{"formula": "CCHCHCC adsorbed on Al/Cu-terminated η2-CuAl(001) (axes b < c < a)", "xc": "RPBE//rev-vdW-DF2", "remark": "the same calculation in rev-vdW-DF2 missed its lab check", "formation energy w.r.t. CH4(g) + H2(g) [eV]": 8.48}
{"formula": "an O vacancy holding one H in amorphous SnO2", "case": "mean over sites, Fermi level at the conduction band minimum, against ½O2 and ½H2", "xc": "HSE06 (relaxed in HSE06)", "remark": "a learned potential made the glass; not checked against measurements", "ΔE_f (charge +1) [eV]": 2.51}
{"formula": "adsorbed OOH on Rh(111) with preadsorbed O at 11.9 atoms/nm²", "case": "1.01 nm² cell", "xc": "rev-vdW-DF2", "remark": "this method missed its lab check on clean surfaces; the layer rearranges into a higher form than its reference, and a lower one may exist; an adsorbed state may be short-lived", "formation energy w.r.t. H2O(g) + H2(g) [eV]": 3.93}
{"formula": "interstitial O in amorphous Ga-Zn oxide (Ga:Zn = 5:1)", "case": "at a site where it rests at charge 0 as a peroxide ion, with O bonded to Ga at 1.90 Å, Ga at 2.23 Å, Zn at 2.36 Å, and O bonded to Ga at 1.96 Å, Ga at 2.08 Å, Fermi level at the conduction band minimum, against ½O2", "xc": "DD-PBE0", "remark": "a learned potential made the glass; not checked against measurements, and a related check on crystals missed; one site in one model; a lower form exists", "ΔE_f (charge -2) [eV]": -3.53}
{"formula": "H adatom on F-precovered, Si-terminated Mo3Si(110) (17.7 F/nm²)", "case": "1.35 nm² cell", "xc": "r2SCAN+rVV10//rev-vdW-DF2", "remark": "the same calculation in rev-vdW-DF2 missed its lab check on clean surfaces; the surface itself rearranges", "formation energy referenced to gas-phase H2 [eV]": 0.02, "weakening of adsorption relative to the clean surface (positive if weaker) [eV]": 0.16}
{"formula": "Zr(CH3) on the Al-terminated (110) surface of D0₂₃ ZrAl3", "xc": "optB88-vdW//rev-vdW-DF2", "remark": "the same calculation in rev-vdW-DF2 missed its lab check", "formation energy with Zr(s), CH4(g) and H2(g) as reference states [eV]": 0.43}
{"formula": "adsorbed atomic W on Si-terminated, (112)-oriented tetragonal WSi2 predosed with I to a coverage of 4.8 × 10¹⁴ atoms/cm²", "case": "1.24 nm² cell", "xc": "r2SCAN+rVV10//rev-vdW-DF2", "remark": "the same calculation in rev-vdW-DF2 missed its lab check on clean surfaces", "formation energy referenced to solid W [eV]": 0.22, "weakening of adsorption relative to the clean surface (positive if weaker) [eV]": -1.30}
{"formula": "CH2CHCH on MnP-type RhSi(011) (axes b < a < c), Si termination, precovered with 6.3 Cl per nm²", "case": "1.58 nm² cell", "xc": "RPBE//rev-vdW-DF2", "remark": "the same calculation in rev-vdW-DF2 missed its lab check on clean surfaces", "formation energy w.r.t. CH4(g) + H2(g) [eV]": 4.61, "weakening of adsorption relative to the clean surface (positive if weaker) [eV]": 1.10}
{"formula": "adsorbed CH2CH2OH on Ir(111) with preadsorbed Cl at 7.8 atoms/nm²", "case": "1.03 nm² cell", "xc": "RPBE//rev-vdW-DF2", "remark": "the same calculation in rev-vdW-DF2 missed its lab check on clean surfaces; the layer rearranges into a higher form than its reference, and a lower one may exist; the search may have missed a lower arrangement of the layer", "E_form (ref. CH4(g), H2O(g), H2(g)) [eV]": 3.83, "weakening of adsorption relative to the clean surface (positive if weaker) [eV]": 1.42}
{"formula": "interstitial H near the interface of SiO2 on GaN(1-100)", "case": "0.1 Å into the amorphous SiO2 from interface 1, bonded to 1 O at charge +1, bonded to 1 Si at charge -1, Fermi level at the VBM of GaN, against H2 molecules", "xc": "HISS", "remark": "one site in one model; its depth differs with its charge; not checked against measurements", "ΔE_f, charge state +1 [eV]": -3.09}
{"formula": "Al(CH3CH(CH2)CH3)3Cl adsorbed on the Al-terminated Ni2Al3(10-11) surface", "xc": "rev-vdW-DF2", "remark": "this method missed its lab check", "formation energy referenced to solid Al and gas-phase CH4, HCl and H2 [eV]": 4.44}
{"formula": "TiCpCl2 adsorbed on Si/Ti-terminated Ti5Si3(0001)", "xc": "RPBE//rev-vdW-DF2", "remark": "the same calculation in rev-vdW-DF2 missed its lab check; the program warned about an electronic state; an adsorbate's ring lies on the surface, and has nearly left its metal", "formation energy referenced to solid Ti and gas-phase CH4, HCl and H2 [eV]": 1.52}
{"formula": "interstitial hydrogen near the interface between amorphous Al2O3 and monolayer MoS2", "case": "2.4 Å into the amorphous Al2O3 from interface 1, bonded to 1 O at charge +1, bonded to 1 H at charge -1, Fermi level at the VBM of monolayer MoS2, against H2 molecules", "xc": "HSE06+D3(BJ)", "remark": "one site in one model; its depth differs with its charge; not checked against measurements", "ΔE_f, charge state +1 [eV]": -2.24}
{"formula": "Ru(cyclo[C(CH2CH2)CHCHCHCH])(EtCp) adsorbed on Al/Ru-terminated RuAl(110)", "xc": "rev-vdW-DF2", "remark": "this method missed its lab check; an adsorbate's ring lies on the surface, and has nearly left its metal", "formation energy with Ru(s), CH4(g) and H2(g) as reference states [eV]": 12.03}
{"formula": "interstitial indium near the interface between amorphous SiO2 and amorphous InGaZnO4 in model 2", "case": "2.3 Å into the amorphous InGaZnO4 from interface 1, bonded to 4 O at charge +3, Fermi level at the VBM of amorphous InGaZnO4, against tetragonal In", "xc": "HISS", "remark": "one site in one model; includes a wider rearrangement of the stack; the defect moves or rebonds away from this site; not converged with the cell's size; an unsure charge correction; a hybrid's energy for a metal is a doubtful reference; not checked against measurements", "ΔE_f, charge state +3 [eV]": -8.70}
{"formula": "Al(C2H5)(dmap) adsorbed on Al/Cu-terminated θ-CuAl2(101)", "case": "dmap: 1-dimethylamino-2-propoxide", "xc": "optB88-vdW//rev-vdW-DF2", "remark": "the same calculation in rev-vdW-DF2 missed its lab check", "ΔE_f (vs. Al(s), CH4(g), H2O(g), NH3(g), H2(g)) [eV]": 2.49}